First-principles data

amorphous InGaZnO4 with a low mass density of 4.75 g cm⁻³, Zn atom (bonded to 4 O at 1.93 to 2.07 Å), quenched structure 3, no defects by DFT (r2SCAN) (remark: such values missed their lab check; a learned potential made the glass) -> ⁶⁷Zn quadrupole coupling C_Q (eQV_zz/h) 18.2 MHz, quadrupole asymmetry parameter η 0.57